V6WRh [Cmmm, No. 65] by r2SCAN → interband imaginary permittivity ε″ at 0.5 eV 94, interband imaginary permittivity ε″ at 0.75 eV 71, interband imaginary permittivity ε″ at 1 eV 59, interband imaginary permittivity ε″ at 1.25 eV 49, interband imaginary permittivity ε″ at 1.5 eV 40, interband imaginary permittivity ε″ at 2 eV 28
YRh4Sn3 [R-3m, No. 166] by r2SCAN → interband imaginary permittivity ε″ at 0.5 eV 82, interband imaginary permittivity ε″ at 0.75 eV 37, interband imaginary permittivity ε″ at 1 eV 20, interband imaginary permittivity ε″ at 1.25 eV 19, interband imaginary permittivity ε″ at 1.5 eV 14, interband imaginary permittivity ε″ at 2 eV 14
Au6ZnGe2 [C2/m, No. 12] by r2SCAN → interband imaginary permittivity ε″ at 0.5 eV 78, interband imaginary permittivity ε″ at 0.75 eV 60, interband imaginary permittivity ε″ at 1 eV 50, interband imaginary permittivity ε″ at 1.25 eV 36, interband imaginary permittivity ε″ at 1.5 eV 32, interband imaginary permittivity ε″ at 2 eV 21
ThRe4P2 [Cmmm, No. 65] by r2SCAN → interband imaginary permittivity ε″ at 0.5 eV 17, interband imaginary permittivity ε″ at 0.75 eV 18, interband imaginary permittivity ε″ at 1 eV 13, interband imaginary permittivity ε″ at 1.25 eV 14, interband imaginary permittivity ε″ at 1.5 eV 15, interband imaginary permittivity ε″ at 2 eV 22
Y4SnGeC [Cmcm, No. 63] by r2SCAN → interband imaginary permittivity ε″ at 0.5 eV 21, interband imaginary permittivity ε″ at 0.75 eV 22, interband imaginary permittivity ε″ at 1 eV 17, interband imaginary permittivity ε″ at 1.25 eV 15, interband imaginary permittivity ε″ at 1.5 eV 15, interband imaginary permittivity ε″ at 2 eV 18
BaAu5Sn2 [Immm] by r2SCAN → interband imaginary permittivity ε″ at 0.5 eV 73, interband imaginary permittivity ε″ at 0.75 eV 47, interband imaginary permittivity ε″ at 1 eV 22, interband imaginary permittivity ε″ at 1.25 eV 17, interband imaginary permittivity ε″ at 1.5 eV 19, interband imaginary permittivity ε″ at 2 eV 21
Sc3Mg3PdAu2 [P-62m, No. 189] by r2SCAN → interband imaginary permittivity ε″ at 0.5 eV 69, interband imaginary permittivity ε″ at 0.75 eV 49, interband imaginary permittivity ε″ at 1 eV 34, interband imaginary permittivity ε″ at 1.25 eV 23, interband imaginary permittivity ε″ at 1.5 eV 27, interband imaginary permittivity ε″ at 2 eV 13
Fe2NiCu [P4mm, No. 99] by r2SCAN → interband imaginary permittivity ε″ at 0.5 eV 55, interband imaginary permittivity ε″ at 0.75 eV 37, interband imaginary permittivity ε″ at 1 eV 30, interband imaginary permittivity ε″ at 1.25 eV 23, interband imaginary permittivity ε″ at 1.5 eV 28, interband imaginary permittivity ε″ at 2 eV 19
Ti4Sb2AsP [P-3m1, No. 164] by r2SCAN → interband imaginary permittivity ε″ at 3 eV 18, interband imaginary permittivity ε″ at 5 eV 8.0
Ni7Cu [Fm-3m, No. 225] by r2SCAN → interband imaginary permittivity ε″ at 0.5 eV 56, interband imaginary permittivity ε″ at 0.75 eV 35, interband imaginary permittivity ε″ at 1 eV 30, interband imaginary permittivity ε″ at 1.25 eV 27, interband imaginary permittivity ε″ at 1.5 eV 24, interband imaginary permittivity ε″ at 2 eV 19
Ca2MgSbN [P4/mmm, No. 123] by r2SCAN → interband imaginary permittivity ε″ at 3 eV 8.3, interband imaginary permittivity ε″ at 5 eV 12
YRuCuSi2 [I-4m2, No. 119] by r2SCAN → interband imaginary permittivity ε″ at 0.5 eV 83, interband imaginary permittivity ε″ at 0.75 eV 56, interband imaginary permittivity ε″ at 1 eV 44, interband imaginary permittivity ε″ at 1.25 eV 27, interband imaginary permittivity ε″ at 1.5 eV 20, interband imaginary permittivity ε″ at 2 eV 15